formula & symmetry & functional & result \\
\hline
Zr7TiO16 & P1 & r2SCAN & largest squared coupling factor of the thickness-shear mode 24.2 %; maximum e$_{31}$,f 4.25 C/m2; highest thin-film figure of merit for energy harvesting (e31,f²/ε) 53.8 GPa \\
Cd(IO3)2 & P21 & PBEsol & largest squared coupling factor of the thickness-shear mode 32.1 %; maximum e$_{31}$,f 0.52 C/m2 \\
La$_3$MgGa$_3$Si$_2$O$_{14}$ & P321 & PBEsol & largest squared coupling factor of the thickness-shear mode 0.1 %; maximum e$_{31}$,f 0.23 C/m2; highest thin-film figure of merit for energy harvesting (e31,f²/ε) 0.3 GPa \\
In(SH)S & Pmn21 & PBEsol & largest squared coupling factor of the thickness-shear mode 24.6 %; maximum e$_{31}$,f 1.82 C/m2; highest thin-film figure of merit for energy harvesting (e31,f²/ε) 15.5 GPa \\
Li$_2$MoO$_4$·H$_2$O & P2$_1$ & PBEsol & largest squared coupling factor of the thickness-shear mode 12.0 %; maximum e$_{31}$,f 0.38 C/m2; highest thin-film figure of merit for energy harvesting (e31,f²/ε) 2.7 GPa \\
RbNaSiO$_3$ & Pc & PBEsol & largest squared coupling factor of the thickness-shear mode 20.5 %; maximum e$_{31}$,f 0.73 C/m2; highest thin-film figure of merit for energy harvesting (e31,f²/ε) 7.0 GPa \\
BaSrTi$_2$O$_6$ & Cm & r2SCAN & largest squared coupling factor of the thickness-shear mode 77.4 %; maximum e$_{31}$,f 15.18 C/m2; highest thin-film figure of merit for energy harvesting (e31,f²/ε) 101.0 GPa \\
HoCuSnCl$_6$ & R3 & PBEsol & largest squared coupling factor of the thickness-shear mode 4.1 %; maximum e$_{31}$,f 0.22 C/m2; highest thin-film figure of merit for energy harvesting (e31,f²/ε) 0.4 GPa \\
NaBaCoH$_6$ & F$\bar{4}$3m & PBEsol & largest squared coupling factor of the thickness-shear mode 12.0 %; maximum e$_{31}$,f 0.55 C/m2; highest thin-film figure of merit for energy harvesting (e31,f²/ε) 3.3 GPa \\
Ba$_3$Ga$_3$Si$_2$AsO$_{14}$ & P321 & PBEsol & largest squared coupling factor of the thickness-shear mode 5.7 %; maximum e$_{31}$,f 0.74 C/m2; highest thin-film figure of merit for energy harvesting (e31,f²/ε) 5.6 GPa \\